1. Ba₄ZnBi₈ (space group Pmm2): r2SCAN+rVV10 nearest-neighbour bond length d(Zn–Bi) 2.71 Å, distance between nearest bismuth atoms 3.15 Å, nearest-neighbour bond length d(Ba–Bi) 3.54 Å
2. K₂CuAs (space group Cmcm): r2SCAN+rVV10 nearest-neighbour bond length d(Cu–As) 2.32 Å, distance between nearest potassium atoms 3.36 Å
3. SrGa₂Si₂O₈ feldspar: r2SCAN meta-GGA nearest-neighbour bond length d(Si–O) 1.61 Å, nearest-neighbour bond length d(Ga–O) 1.80 Å, nearest-neighbour bond length d(Sr–O) 2.44 Å
4. RbFeOsO6 (space group P312): r2SCAN+U nearest-neighbour bond length d(Os–O) 1.85 Å, nearest-neighbour bond length d(Fe–O) 2.00 Å, nearest-neighbour bond length d(Rb–O) 2.90 Å
5. ScZr₂ZnO (space group P4/mmm): r2SCAN meta-GGA nearest-neighbour bond length d(Sc–O) 2.14 Å, nearest-neighbour bond length d(Zr–O) 2.22 Å, nearest-neighbour bond length d(Zr–Zn) 3.08 Å
6. DyRh₂Zn₂₀ (space group Fd3̄m): r2SCAN meta-GGA nearest-neighbour bond length d(Rh–Zn) 2.48 Å, distance between nearest zinc atoms 2.58 Å, nearest-neighbour bond length d(Dy–Zn) 3.04 Å
7. RuPd₂Pt₂ (space group R3̄m): r2SCAN meta-GGA nearest-neighbour bond length d(Ru–Pt) 2.69 Å, distance between nearest palladium atoms 2.75 Å
8. C₁₈H₁₂N₂O₄ (space group C2/c): r2SCAN+rVV10 nearest-neighbour bond length d(C–H) 1.08 Å, nearest-neighbour bond length d(O–N) 1.23 Å, distance between nearest carbon atoms 1.39 Å